{"formula": "YB2 on top of ZnS(110)", "xc": "r2SCAN with HSE06 band edges", "remark": "this method failed its lab check", "barrier height ΦBn [eV]": 1.31, "barrier height ΦBp [eV]": 2.05}
{"formula": "Ti2InN(0001) on an AgAlS2(110) substrate", "xc": "r2SCAN+rVV10 with HSE06 band edges", "remark": "this method failed a lab check: a barrier's change between two metals on one substrate", "barrier height ΦBn [eV]": 1.00, "barrier height ΦBp [eV]": 2.20}
{"formula": "Ti2Pd3 on top of AlN(10-10)", "xc": "r2SCAN with HSE06 band edges", "remark": "this method failed its lab check", "barrier height ΦBn [eV]": 2.54, "barrier height ΦBp [eV]": 3.06}
{"formula": "WSi2 on top of BP(110)", "xc": "r2SCAN with HSE06 band edges", "remark": "this method failed a lab check: a barrier's change between two contacts on one III–V crystal; this method failed a lab check: a barrier's change between two nitrides or other such compounds on Si or Ge", "barrier height ΦBn [eV]": 1.42, "barrier height ΦBp [eV]": 0.52}
{"formula": "Yb on top of 4H-SiC(000-1)", "xc": "r2SCAN with HSE06 band edges", "remark": "this method failed its lab check", "barrier height ΦBn [eV]": 2.17, "barrier height ΦBp [eV]": 0.96}
{"formula": "RuB2 on InGaP2(001)", "xc": "r2SCAN with HSE06 band edges", "remark": "this method failed its lab check", "barrier height ΦBn [eV]": 0.90, "barrier height ΦBp [eV]": 0.84}
{"formula": "ZrRu on top of diamond(110)", "xc": "r2SCAN with HSE06 band edges", "remark": "this method failed its lab check", "barrier height ΦBn [eV]": 4.31, "barrier height ΦBp [eV]": 0.99}
{"formula": "P-3m1 Sb2Te(0001) on C2/m AlNbO4(001)", "xc": "r2SCAN+rVV10 with HSE06 band edges", "remark": "this method failed a lab check: a barrier's change between two metals on one substrate", "barrier height ΦBn [eV]": 0.82, "barrier height ΦBp [eV]": 4.30}
{"formula": "Mo5Si3 on top of c-BN(001)", "xc": "r2SCAN with HSE06 band edges", "remark": "this method failed its lab check", "barrier height ΦBn [eV]": 3.06, "barrier height ΦBp [eV]": 2.72}
{"formula": "RuO2(100) on a WO3(001) substrate", "xc": "r2SCAN+rVV10 with HSE06 band edges", "remark": "this method failed a lab check: a barrier's change between two metals on one substrate", "barrier height ΦBn [eV]": -0.21, "barrier height ΦBp [eV]": 1.88}
{"formula": "Hf2Ge(101) on a GaP(110) substrate", "xc": "r2SCAN+rVV10 with HSE06 band edges", "remark": "this method failed a lab check: a barrier's change between two metals on one substrate", "barrier height ΦBn [eV]": 1.30, "barrier height ΦBp [eV]": 0.91}
{"formula": "P41212 Ti5Si4(100) on P63/mmc InGaO3(10-10)", "xc": "r2SCAN+rVV10 with HSE06 band edges", "remark": "this method failed a lab check: a barrier's change between two metals on one substrate", "barrier height ΦBn [eV]": 0.17, "barrier height ΦBp [eV]": 3.13}
{"formula": "amorphous HfO1.22N0.52/SiGe", "xc": "r2SCAN with hybrid band edges", "remark": "a learned potential made the glass; this method failed its lab check", "conduction-band offset ΔEc (HfO1.22N0.52 relative to SiGe) [eV]": 1.677, "valence-band offset ΔEv (barrier for holes) [eV]": 1.75}
{"formula": "fluorite-structured ThO2(110)/Mo(110) interface", "xc": "r2SCAN+rVV10 with HSE06 band edges", "barrier height ΦBn [eV]": 2.23}
{"formula": "Er(10-11) on a ZnSiO3(110) substrate", "xc": "r2SCAN+rVV10 with HSE06 band edges", "remark": "this method failed a lab check: a barrier's change between two metals on one substrate; 4f levels left out", "barrier height ΦBn [eV]": 0.58, "barrier height ΦBp [eV]": 4.97}
{"formula": "amorphous Si0.9Hf0.1O2/Si", "xc": "r2SCAN with hybrid band edges", "remark": "a learned potential made the glass; this method failed its lab check", "conduction-band offset ΔEc (Si0.9Hf0.1O2 relative to Si) [eV]": 2.596, "valence-band offset ΔEv (barrier for holes) [eV]": 5.419}
{"formula": "PtIn2 on top of O-terminated diamond(001)", "xc": "r2SCAN with HSE06 band edges", "remark": "this method failed its lab check", "barrier height ΦBn [eV]": 2.80, "barrier height ΦBp [eV]": 2.50}
{"formula": "Co2MnSi(110) on a tetragonal BaTiO3(110) substrate", "xc": "r2SCAN+rVV10 with HSE06 band edges", "remark": "this method failed a lab check: a barrier's change between two metals on one substrate", "barrier height ΦBn [eV]": 0.08, "barrier height ΦBp [eV]": 3.21}
{"formula": "BeCu on top of β-Ga2O3(100)", "xc": "r2SCAN with HSE06 band edges", "remark": "this method failed its lab check", "barrier height ΦBn [eV]": 0.02, "barrier height ΦBp [eV]": 4.16}
{"formula": "Ir(100) on a cubic CdSe(100) substrate", "xc": "r2SCAN+rVV10 with HSE06 band edges", "remark": "this method failed a lab check: a barrier's change between two metals on one substrate", "barrier height ΦBn [eV]": 0.63, "barrier height ΦBp [eV]": 0.76}
{"formula": "monolayer MoSi2N4 on NiTe2", "xc": "r2SCAN+rVV10 with HSE06 band edges", "remark": "this method failed a lab check: a barrier's change between two contacts, against spectra", "barrier height ΦBn [eV]": 0.958, "barrier height ΦBp [eV]": 1.419}
{"formula": "amorphous Dy0.6Al0.4O1.5/InP", "xc": "r2SCAN with hybrid band edges", "remark": "a learned potential made the glass; this method failed its lab check; 4f levels left out", "conduction-band offset ΔEc (Dy0.6Al0.4O1.5 relative to InP) [eV]": 2.722, "valence-band offset ΔEv (barrier for holes) [eV]": 2.208}
{"formula": "β-YF3-structured YF3(111)/Bi(0001) interface", "xc": "r2SCAN+rVV10 with HSE06 band edges", "barrier height ΦBn [eV]": 4.10}
{"formula": "Pt2Te3 on top of Si(111)", "xc": "r2SCAN with HSE06 band edges", "remark": "this method failed its lab check", "barrier height ΦBn [eV]": 0.80, "barrier height ΦBp [eV]": 0.32}
{"formula": "Er5Si3 on Si(001), with segregated B", "xc": "r2SCAN with HSE06 band edges", "remark": "this method failed its lab check; 4f levels left out", "barrier height ΦBn [eV]": 0.29, "barrier height ΦBp [eV]": 0.83}
{"formula": "TaN(10-10) [P-6m2] on a SiGe(110) substrate", "xc": "r2SCAN+rVV10 with HSE06 band edges", "remark": "this method failed a lab check: a barrier's change between two metals on one substrate", "barrier height ΦBn [eV]": 0.06, "barrier height ΦBp [eV]": 0.95}
{"formula": "P6/mmm BaAg5(11-21) on Fd-3m La2Hf2O7(110)", "xc": "r2SCAN+rVV10 with HSE06 band edges", "remark": "this method failed a lab check: a barrier's change between two metals on one substrate", "barrier height ΦBn [eV]": 1.86, "barrier height ΦBp [eV]": 4.04}
{"formula": "tetragonal YSi2(103) on a Sr2Si(010) substrate", "xc": "r2SCAN+rVV10 with HSE06 band edges", "remark": "this method failed a lab check: a barrier's change between two metals on one substrate", "barrier height ΦBn [eV]": 0.01, "barrier height ΦBp [eV]": 0.78}
{"formula": "Rh2P on top of 6H-SiC(0001)", "xc": "r2SCAN with HSE06 band edges", "remark": "this method failed its lab check", "barrier height ΦBn [eV]": 0.86, "barrier height ΦBp [eV]": 2.05}
{"formula": "zircon-structured ZrSiO4(101)/Pb(001) interface", "xc": "r2SCAN+rVV10 with HSE06 band edges", "barrier height ΦBn [eV]": 2.46}
{"formula": "NiSi2 on top of Si(001), with P segregated at the interface", "xc": "r2SCAN with HSE06 band edges", "remark": "this method failed its lab check", "barrier height ΦBn [eV]": -0.07, "barrier height ΦBp [eV]": 1.19}
{"formula": "Ni(111) on a SrZn2P2(0001) substrate", "xc": "r2SCAN+rVV10 with HSE06 band edges", "remark": "this method failed a lab check: a barrier's change between two metals on one substrate", "barrier height ΦBn [eV]": 0.45, "barrier height ΦBp [eV]": 0.99}